Computed values

crystal, space group, functional, remark, result
SrMgAg2Ga, Imm2, r²SCAN, -, hyperbolic window width 0.00 eV; interband ε_2 averaged over 800–2500 nm 29
orthorhombic InSmBa2S5, "Cmc2_1, no. 36", r2SCAN+rVV10, -, mean Ba Bader volume 26.0 Å^3; mean Sm Bader volume 17.9 Å^3; mean In Bader volume 18.0 Å^3; mean S Bader volume 30.8 Å^3
rhombohedral CuRb4CsSb2, "R-3m, no. 166", r2SCAN+rVV10, -, principal component of the electric field gradient at the cesium site -0.166 ×10²¹ V/m²; EFG asymmetry (Cs) 0.00; size of the Cs NMR quadrupolar coupling C_Q 0.014 MHz; highest ν_NQR(Cs) 0.003 MHz; principal component of the electric field gradient at the copper site -8.19 ×10²¹ V/m²; EFG asymmetry (Cu) 0.00
monoclinic ordered Hf2.5Zr0.5N2, "C2/m, no. 12", r²SCAN, -, Im ε_inter at ħω = 0.5 eV 48; Im ε_inter at ħω = 0.75 eV 37; Im ε_inter at ħω = 1 eV 28; Im ε_inter at ħω = 1.25 eV 25; Im ε_inter at ħω = 1.5 eV 22; Im ε_inter at ħω = 2 eV 21
AgAlSeS, I212121, r²SCAN, -, B/G 3.53; longitudinal sound velocity 4.39 km s⁻¹; shear sound velocity 1.99 km s⁻¹; mean sound velocity v_m 2.25 km s⁻¹; Debye temperature 236 K; minimum phonon thermal conductivity 0.58 W m-1 K-1
Ca2NiPtP2, Pmc21, r²SCAN, -, principal component of the electric field gradient at the nickel site -4.02 ×10²¹ V/m²; EFG asymmetry (Ni) 0.63; size of the Ni NMR quadrupolar coupling C_Q 15.7 MHz; highest ν_NQR(Ni) 8.37 MHz
orthorhombic AlY7S5, "Cmcm, no. 63", r²SCAN, -, formation energy per atom -1.8 eV/atom
Rb2MgBr4, I4/mmm, HSE06, -, calculated smallest direct gap 5.29 eV; calculated fundamental gap including spin–orbit effects 4.96 eV
monoclinic SnPt2Ba2, "C2/c, no. 15", r²SCAN, -, DOS at the Fermi level (SOC included) 0.61 per eV per atom
monoclinic IrMnLi4O6, "C2, no. 5", r2SCAN+U, -, hole effective mass m_h* at 3° to the [10−1] axis 2.4 m_e; hole effective mass m_h* at 3° to the [101] axis 3.5 m_e; hole effective mass along the b axis 5.7 m_e
Cs3KZn2Cl8, P-3m1, r2SCAN+rVV10, -, energy above the convex hull 33 meV/atom; atomisation energy per atom 3.21 eV/atom; mass density 3.11 g/cm^3
triclinic Ca2CuTe4O10F2, "P-1, no. 2", r2SCAN shifted to the HSE06 gap, -, refractive index in the long-wavelength limit 1.78; high-frequency dielectric constant 3.18; refractive index at a wavelength of 589 nm 1.81; birefringence in the long-wavelength limit 0.112; birefringence Δn at 589 nm 0.123; Abbe number (ν_d) 40
orthorhombic Mn2CeB6, "Immm, no. 71", r²SCAN, -, ω_p 2.23 eV; Fermi velocity v_F (rms) 2.23 ×10⁵ m/s; λ × ρ_0 23.5 ×10⁻¹⁶ Ω m²; minimum plasma energy ħω_p 1.96 eV; Drude plasma energy (maximum over directions) 2.50 eV; ρλ along the most favorable axis 17.9 ×10⁻¹⁶ Ω m²
monoclinic ordered Na1.5Li0.5HfO3, "C2/m, no. 12", r²SCAN, -, formation energy per atom -2.9 eV/atom
rhombohedral HgAg3Na3F8, "R-3m, no. 166", r²SCAN, -, calculated minimum vertical band gap in the presence of SOC 1.57 eV
orthorhombic Ag5SbS4, "Immm, no. 71", r2SCAN + spin-orbit coupling, -, spin splitting of the valence band 0.00 meV; linear spin-splitting coefficient for holes 0.00 eV Å; spin splitting Δ_CB 0.00 meV; spin-splitting coefficient α_CB 0.00 eV Å
hexagonal AlRbSiO4, "P6_3, no. 173", r²SCAN, -, electron eff. mass (ab plane) 0.47 m_e; m_e*[001] 0.49 m_e
rhombohedral ReSrBa2O6, "R-3, no. 148", r2SCAN shifted to the HSE06 gap, -, refractive index in the long-wavelength limit 2.77; high-frequency dielectric constant 7.67; birefringence in the long-wavelength limit 0.301; birefringence Δn at 589 nm 0.344; direct optical absorption onset E_onset at 1 μm⁻¹ 1.41 eV; calculated absorption onset energy minus bandgap 0.11 eV
cubic HoBa2SbO6, "Fm-3m, no. 225", r²SCAN, -, formation energy per atom -3.0 eV/atom
Mn5Rh, Cmmm, r²SCAN, -, number of electrons in occupied 3d states per Mn atom 5.6; normalized first moment of the occupied Mn 3d projected density of states about E_F -3.48 eV; number of electrons in occupied 4d states per Rh atom 8.5; normalized first moment of the occupied Rh 4d projected density of states about E_F -3.03 eV
cubic RuCs2Br6, "Fm-3m, no. 225", r2SCAN+rVV10, -, energy above the convex hull 0.0 meV/atom; atomisation energy per atom 3.12 eV/atom; mass density 4.76 g/cm^3
C19H13Cl2NO2S, P-1, r2SCAN+rVV10 shifted to the HSE06 gap, -, direct optical absorption onset E_onset at 1 μm⁻¹ 3.94 eV; calculated absorption onset energy minus bandgap 0.05 eV; direct optical absorption onset E_onset at 10 μm⁻¹ 4.76 eV; α_direct at λ = 589 nm 0.00 per μm; theoretical maximum power conversion efficiency of a 0.5 μm thick solar cell from direct absorption 0.0 %
CdHClF2, P21/m, HSE06, -, calculated smallest direct gap 4.28 eV; calculated fundamental gap including spin–orbit effects 4.07 eV
orthorhombic Ir2Rh3Y2B4, "Fmmm, no. 69", r²SCAN, "metallic, and in good metals electrons carry most of the heat", B/G 2.01; longitudinal sound velocity 5.87 km s⁻¹; shear sound velocity 3.21 km s⁻¹; mean sound velocity v_m 3.58 km s⁻¹; Debye temperature 446 K; minimum phonon thermal conductivity 1.2 W m-1 K-1